VMo2PtTe8 [P2/m] | rev-vdW-DF2 | net magnetic moment 0.13 μB/atom
Fe2GeNi9 [P4/mmm] | BEEF-vdW | density of states within about 0.4 eV of the Fermi level 0.854 states/eV per atom | spin polarisation near the Fermi level -48.65 % | largest spin moment on one atom 2.952 μB
antiperovskite Ba3OSn [Pm-3m], (001) in-plane biaxial strain of +3%, no out-of-plane cell relaxation | WC | energy relative to the unstrained cell 17.26 meV/atom | mean in-plane stress, positive in tension 2.746 GPa
Au2In2Sr [P4/nmm] | r2SCAN+SOC | density of states within about 0.2 eV of the Fermi level 0.428 states/eV per atom
CdPbSe2 [P3m1] | DFT-PBEsol | elastic constant C11 46.12 GPa | elastic constant C12 28.16 GPa | elastic constant C13 29.52 GPa | elastic constant C33 58.22 GPa | elastic constant C44 -28.24 GPa
Mg3Cd2ZnS6 [P3m1] | DFT-HSE06 | calculated band gap 2.82 eV
NiAuSn8 [C222], -2% biaxial strain in the (001) plane | PET-OMat-S (machine-learned potential) | volume 24.4 Å³/atom
C2H8FN4O4P [Cc], at p = 1.5 GPa | rVV10 (remark: doubtful: the cell isn't fully relaxed; without LO-TO splitting) | highest zone-center phonon frequency 3504 cm-1
BeCdSiO4 [I-4] | DFT-r2SCAN | elastic Debye temperature 526.1 K
Pb3ZrTi2O9 [P4/mmm] | PBEsol+U | calculated smallest direct gap 1.871 eV
NbSe8Zr3 [P-6m2] | MS-PBEl | density of states within about 0.4 eV of the Fermi level 0.479 states/eV per atom
C2P2Ti3V [P-3m1] | HSEsol | calculated band gap 0.00 eV
GePt2Si3Ti4 [Amm2] | DFT-r2SCAN | calculated band gap 0.00 eV
Al4InP4Sb [Imm2] | GFN1-xTB (tight binding) | volume 23.2 Å³/atom
AgCr6Se8 [R-3] | OFR2 | density of states within about 0.4 eV of the Fermi level 0.603 states/eV per atom
Co4SbSc5 [P4/mmm], non-spin-polarized | DFT-r2SCAN | calculated band gap 0.00 eV
Ag2LiNbSe4 [P-42m] | DFT-PBEsol (remark: without LO-TO splitting) | highest zone-center phonon frequency 404 cm-1
AuSbZr [Pnma] | PET-OMat-S (machine-learned potential) (remark: without LO-TO splitting) | highest zone-center phonon frequency 173 cm-1
B5P2NSb2 [R3m] | DFT-r2SCAN | density of states within about 0.2 eV of the Fermi level 0.075 states/eV per atom
HfTa4 [Fmmm] | DFT-PBEsol | volume 18.3 Å³/atom
Sb2S3 [R-3c], at 1 GPa | DFT-r2SCAN | mean electron effective mass 0.26 m_e
Fe3Au8 [C2/m], spins alternating (010) planes | DFT-HSE06 | density of states within about 0.4 eV of the Fermi level 0.282 states/eV per atom | largest spin moment on one atom 3.668 μB
Lu4AlSiNO8 [P21/c] | MACE-MPA-0 (machine-learned potential) | bulk modulus 149 GPa
IrMoRu5W [P1] | DFT-r2SCAN | density of states within about 0.4 eV of the Fermi level 0.814 states/eV per atom | energy relative to the Amm2 order 0.571 meV/atom